## corundum (Al2O3), Se dopant on an O site (Se_O), +4 charge state, Se relaxes to an interstitial-like position next to the vacated site
r²SCAN results
d(Se–O) for the nearest O atom among the neighbours of Se and of its original site: 1.75 Å
k_stretch(Se–O) for the O closest to Se among those adjacent to it or to its initial site: 22.4 eV/Å²
Se–O distance for the 2nd nearest O atom among the neighbors of Se and of its initial site: 1.76 Å
spring constant for stretching between selenium and the 2nd closest oxygen atom adjacent to it or to its initial position: 21.2 eV/Å²
d(Se–Al) for the nearest Al atom among the neighbours of Se and of its original site: 2.46 Å
k_stretch(Se–Al) for the Al closest to Se among those adjacent to it or to its initial site: 4.8 eV/Å²